formula  case  method  remark  result
a-SiO2 with an OH site density of 4.1 sites/nm²  reaction O-H* + Hf(MeCp)2Me(OMe) → O-Hf(MeCp)2Me* + MeOH (Hf(MeCp)2Me(OMe) = methoxo(methyl)bis(methylcyclopentadienyl)hafnium) at a full inhibitor layer of bis(dimethylamino)dimethylsilane (bound by SiMe2(NMe2)2 + H* → SiC4H12N* + C2H7N; 2.1 per nm²), A = 1.45 nm² per cell  r2SCAN+rVV10  one patch of a glass that a learned potential made; the slab has a lower form  Bader charge of the reacting H atom at the transition state 0.66 e; Bader charge of the reacting Hf atom at the transition state 2.27 e
a-HfO2 with an OH site density of 6.7 sites/nm²  reaction O-H* + Hf(MeCp)2Me(OMe) → O-Hf(MeCp)2Me* + MeOH (Hf(MeCp)2Me(OMe) = methoxo(methyl)bis(methylcyclopentadienyl)hafnium) at a full inhibitor layer of acetylacetone (enol) (bound by Hacac + OH* → C5H7O2* + H2O; 3.3 per nm²), A = 1.19 nm² per cell  r2SCAN+rVV10  a spectator ligand has slipped on or left its metal; a surface atom is drawn up, over an unknown barrier; an unconfirmed saddle; one patch of a glass that a learned potential made  Bader charge of the reacting H atom at the transition state 0.62 e; Bader charge of the reacting Hf atom at the transition state 2.33 e
β-phase Si3N4(0001) with surface group densities of 6.0 nm⁻² (NH2) and 6.0 nm⁻² (NH)  reaction N-H* + SiMe(NMe2)3 → N-SiMe(NMe2)2* + HNMe2 (first ligand exchange), A = 1.50 nm² per surface cell  r2SCAN+rVV10  -  Bader charge of the reacting H atom at the transition state 0.48 e; Bader charge of the reacting Si atom at the transition state 3.08 e